Computed values

otherwise hydrogen-terminated Si(001) 2x1 surface with non-rebonded SB-type steps, reaction SiH2Cl2(g) → SiH2Cl* + Cl* (dissociative adsorption) at two neighbouring atoms of a step's edge (bare Si and bare Si), in-plane supercell area 4.73 nm²
functional: r2SCAN+rVV10
remark: this method missed its lab check on barriers; a spin crossing wasn't calculated
activation barrier (from the adsorbed state): 0.29 eV
transition-state energy (relative to the separated reactants): -0.06 eV
reverse barrier: 2.23 eV
overall barrier (largest rise from any state to a later one): 0.29 eV

(2×1) phase of H-covered Ge(001), reaction SiHSiH3(g) + H* → SiH2(SiH3)* (insertion in a surface bond) at a surface Sn atom next to Ge, in-plane supercell area 2.56 nm²
functional: r2SCAN+rVV10
remark: not checked against measurements; no saddle was found
activation barrier (from the start of the path): 0.00 eV

fluorinated alpha-Al₂O₃(0001), 15.3 F/nm², ligand transfer F* + Zn(CH3)2 → CH3* + ZnF(CH3), which hands CH3 to a top Al atom (originally bonded to 3 O and 3 F), 1.37 nm² slab cell
functional: HSE06-D3(BJ)//r2SCAN+rVV10
remark: r2SCAN+rVV10 missed its lab check on barriers; a surface atom is also pulled from its site
activation barrier (from the adsorbed state): 1.90 eV
transition-state energy (relative to the separated reactants): 1.53 eV
reverse barrier (from the adsorbed products): 0.36 eV

amorphous HfO₂ surface bearing 6.7 OH groups per nm², reaction APTES → Si(OEt)2(C3H8N)* + OEt* (with further changes of bonds; APTES = (3-aminopropyl)triethoxysilane), in-plane cell area 1.19 nm²
functional: HSE06-D3(BJ)//r2SCAN+rVV10
remark: r2SCAN+rVV10 missed its lab check on barriers; a lower path may exist; one patch of a glass that a learned potential made
activation barrier (from the adsorbed state): 1.01 eV
transition-state energy (relative to the separated reactants): -1.24 eV

otherwise clean Si₀.₅Ge₀.₅(001)-2×1 with its in-plane lattice constant fixed to that of Si (strain −2.0%), reaction Ge2H5* → GeH2* + GeH3* (decomposition of an adsorbed fragment; the group's GeH3 moves to a surface Si atom that is two bonds from its site, and its Ge atom bonds to a surface Si atom that is bonded to its site) at the two atoms of one dimer (Si-Ge2H5 and Si-H), in-plane supercell area 2.36 nm²
functional: HSE06-D3(BJ)//r2SCAN+rVV10
remark: r2SCAN+rVV10 missed its lab check on barriers; one random arrangement of the alloy; the saddle covers only part of the step
activation barrier: 2.16 eV

amorphous WO3 with 4.1 OH per nm² (a model of tungsten's native oxide), reaction Ru(PhEt)(Et-chd) → Ru(PhEt)* + Et-chd (Ru(PhEt)(Et-chd) = (1-ethyl-1,4-cyclohexadiene)(ethylbenzene)ruthenium), 1.46 nm² cell
functional: HSE06-D3(BJ)//r2SCAN+rVV10
remark: r2SCAN+rVV10 missed its lab check on barriers; a lower path may exist; an electron probably moves on adsorption; crowded by its periodic images; from a constrained structure, not a true saddle; its electronic state is in doubt; may be too low, as electrons probably enter the slab's coarsely sampled conduction band; one patch of a glass that a learned potential made; the adsorbed molecule is an ion
activation barrier (from the adsorbed state): 1.25 eV

α-MoO₃ (010), clean surface, ligand transfer O* + COCl2 → O-COCl* + Cl*, which hands Cl to a top Mo atom (originally bonded to 6 O), 1.29 nm² slab cell
functional: RPBE//r2SCAN+rVV10
remark: not checked against measurements; the slab may be too thin
activation barrier (from the adsorbed state): 2.16 eV
transition-state energy (relative to the separated reactants): 2.47 eV
reverse barrier: 0.85 eV
overall barrier (largest rise from any state to a later one): 2.47 eV

silanol-terminated alpha-cristobalite SiO₂ (101) surface, 4.9 OH nm⁻², all single silanols, etch step (*O)3Si(OH) + HCl(g) → (*O)2SiCl(OH) + *OH (HCl breaking the Si-O back bond), 1.63 nm² slab cell
functional: ωB97M-V//r2SCAN+rVV10
remark: r2SCAN+rVV10 missed its lab check on barriers
activation barrier (from the adsorbed state): 1.29 eV
transition-state energy (relative to the separated reactants): 0.96 eV
reverse barrier: 0.10 eV
overall barrier (largest rise from any state to a later one): 1.29 eV